With r2SCAN meta-GGA, we obtain for CdGa4Bi4Se [R3m] a ρ_calc of 6.897 g/cm³, an average nearest-neighbor distance of 2.684 Å, a lattice constant a of 4.469 Å, a lattice constant c of 54.54 Å and a mean bond length between the Bi site and its 4 nearest neighbours of 2.749 Å.

With r2SCAN meta-GGA, we obtain for B5P2As2Sb [R3m, rhombohedral] a ρ_calc of 4.690 g/cm³, an average nearest-neighbor distance of 2.021 Å, a lattice constant a of 3.383 Å, a lattice constant c of 41.54 Å and a mean bond length between the B site and its 4 nearest neighbours of 2.075 Å.

Calculations on LuCdSn2 [P4/nmm, tetragonal] with r2SCAN meta-GGA yield a ρ_calc of 9.097 g/cm³, an average nearest-neighbor distance of 3.065 Å, a lattice constant a of 4.342 Å, a lattice constant c of 10.16 Å and a mean bond length between the Cd site and its 12 nearest neighbours of 3.184 Å.

With r2SCAN meta-GGA, we obtain for Ru6Pd5Ni [Immm, orthorhombic] a ρ_calc of 11.98 g/cm³, an average nearest-neighbor distance of 2.640 Å, a lattice constant a of 3.759 Å, a b-axis length of 7.818 Å, a lattice constant c of 11.29 Å and a mean bond length between the Ru site and its 12 nearest neighbours of 2.695 Å.

With GGA-PBEsol, we obtain for Fe4Ni2ZnGa [P-4m2, tetragonal] a ρ_calc of 8.755 g/cm³, an average nearest-neighbor distance of 2.446 Å, a lattice constant a of 3.993 Å, a lattice constant c of 5.660 Å and a mean bond length between the Zn site and its 14 nearest neighbours of 2.610 Å.

With r2SCAN meta-GGA, we obtain for PdTiNi2Ge2 [P-6m2, hexagonal] a ρ_calc of 8.380 g/cm³, an average nearest-neighbor distance of 2.485 Å, a lattice constant a of 4.291 Å, a lattice constant c of 5.181 Å and a mean bond length between the Ti site and its 11 nearest neighbours of 2.660 Å.

Calculations on B5Al2As3Sb4 [R3m, rhombohedral] with r2SCAN meta-GGA yield a ρ_calc of 5.136 g/cm³, an average nearest-neighbor distance of 2.257 Å, a lattice constant a of 3.711 Å, a lattice constant c of 66.68 Å and a mean bond length between the B site and its 4 nearest neighbours of 2.248 Å.

With r2SCAN meta-GGA, we obtain for CdScPdNi [P4/nmm, tetragonal] a ρ_calc of 8.184 g/cm³ and an average nearest-neighbor distance of 2.769 Å.

Calculations on ordered Ba0.5Sr0.5HBr2 [P1, triclinic] (P1 ordering, 50% unlike pairs) with r2SCAN meta-GGA yield a ρ_calc of 3.966 g/cm³, an average nearest-neighbor distance of 2.450 Å, a lattice constant a of 7.739 Å, a b-axis length of 8.476 Å and a lattice constant c of 11.51 Å.

With GGA-PBEsol, we obtain for LiGe2 [R-3m, rhombohedral] a ρ_calc of 4.444 g/cm³, an average nearest-neighbor distance of 2.572 Å, a lattice constant a of 3.885 Å and a mean bond length between the Li site and its 8 nearest neighbours of 2.759 Å.

With GGA-PBEsol, we obtain for Ag2VGaO4 [C2/m] a ρ_calc of 7.055 g/cm³, an average nearest-neighbor distance of 2.015 Å, a lattice constant a of 5.106 Å, a b-axis length of 2.938 Å, a lattice constant c of 12.56 Å and a conventional-cell β of 90.51 deg.

With r2SCAN meta-GGA, we obtain for Zr10MnW [P-1] a ρ_calc of 7.429 g/cm³, an average nearest-neighbor distance of 2.823 Å, a lattice constant a of 5.769 Å, a b-axis length of 6.730 Å, a lattice constant c of 7.722 Å and a mean bond length between the Mn site and its 8 nearest neighbours of 2.786 Å.

With HSE06 hybrid DFT, we obtain for cubic potassium tantalum oxide (-1% isotropic strain within the (110) plane) a ρ_calc of 7.113 g/cm³, an average nearest-neighbor distance of 2.144 Å, a shortest Ta–neighbor distance in the first coordination shell of 1.974 Å, a longest Ta bond length in the first coordination shell of 1.991 Å and a strain component in the direction normal to (110) of 0.659 %. Measurements on unstrained KTaO3 (cubic perovskite, Pm-3m) find a density of 7.012 g/cm³.

With HSE06+D3, we obtain for CIN [Pmmn, orthorhombic] a ρ_calc of 2.925 g/cm³, an average nearest-neighbor distance of 1.438 Å, a lattice constant a of 4.517 Å, a b-axis length of 6.540 Å, a lattice constant c of 5.877 Å and a mean distance between the I site and its first-shell neighbors of 2.000 Å.

Calculations on RuSn2 [Fm-3m] with r2SCAN meta-GGA yield a ρ_calc of 8.835 g/cm³, an average nearest-neighbor distance of 2.744 Å, a lattice constant a of 6.337 Å and a mean bond length between the Ru site and its 8 nearest neighbours of 2.744 Å.

With HSE06 hybrid DFT, we obtain for ordered Rb0.5K0.5HI2 [I4, tetragonal] a ρ_calc of 3.479 g/cm³, an average nearest-neighbor distance of 2.378 Å, a lattice constant a of 8.150 Å and a lattice constant c of 27.34 Å.

Calculations on ordered NaHgGe0.5Sn0.5 [P-6m2, hexagonal] with r2SCAN meta-GGA yield a ρ_calc of 7.448 g/cm³, an average nearest-neighbor distance of 2.939 Å, a lattice constant a of 4.814 Å, a lattice constant c of 7.094 Å and a mean bond length between the Hg site and its 3 nearest neighbours of 2.779 Å.

Calculations on Sr2IrZn [P21/m] with r2SCAN meta-GGA yield a ρ_calc of 6.461 g/cm³, an average nearest-neighbor distance of 2.821 Å, a lattice constant a of 6.162 Å, a b-axis length of 4.333 Å, a lattice constant c of 8.798 Å and a conventional-cell β of 108.7 deg.

With GGA-PBEsol, we obtain for Li3UO4 [Cmmm, orthorhombic] a ρ_calc of 6.156 g/cm³ and an average nearest-neighbor distance of 2.005 Å.

Calculations on VCrIr6 [P4/mmm, tetragonal] with GGA-PBEsol yield a ρ_calc of 19.19 g/cm³, an average nearest-neighbor distance of 2.674 Å, a lattice constant a of 5.356 Å, a lattice constant c of 3.788 Å and a mean bond length between the V site and its 12 nearest neighbours of 2.681 Å.

With GGA-PBEsol, we obtain for disodium oxide [P42/mnm, tetragonal] a ρ_calc of 2.074 g/cm³, an average nearest-neighbor distance of 2.284 Å, a lattice constant a of 5.224 Å, a lattice constant c of 3.636 Å and a mean bond length between the Na site and its 3 nearest neighbours of 2.295 Å. Experiment gives Na2O (Fm-3m) a density of 2.36 g/cm³.

With r2SCAN meta-GGA, we obtain for Ba8Cu3Au3Zn2 [P1, triclinic] a ρ_calc of 6.131 g/cm³, an average nearest-neighbor distance of 2.964 Å, a lattice constant a of 6.593 Å, a b-axis length of 6.594 Å and a lattice constant c of 13.36 Å.

Calculations on CoNi5Te8 [F-43m, cubic] with r2SCAN meta-GGA yield a ρ_calc of 7.601 g/cm³, an average nearest-neighbor distance of 2.475 Å, a lattice constant a of 10.63 Å and a mean bond length between the Te site and its 4 nearest neighbours of 2.545 Å.

Calculations on Mn2IrCo2CuAl2 [Fmm2] with GGA-PBEsol yield a ρ_calc of 9.189 g/cm³, an average nearest-neighbor distance of 2.471 Å, a lattice constant a of 8.194 Å, a b-axis length of 8.205 Å and a lattice constant c of 11.56 Å.